Computed values

A Cd substitutional on Ga adjacent to a Zn substitutional on Ga in hexagonal GaN (charge -1, spin 1/2, about C1 symmetry, nucleus: Ga with 4 N at 1.92 to 1.95 Å, 3.54 Å from the atom with the most spin) was studied in r2SCAN on HSE06 geometries (remark: the isotropic part lacks core polarization; in a test radical the isotropic part was over 25% off the all-electron value), where its isotropic ⁶⁹Ga hyperfine coupling a equals -23.1 MHz and its axial ⁶⁹Ga hyperfine coupling b (A∥ = a + 2b) equals 0.44 MHz.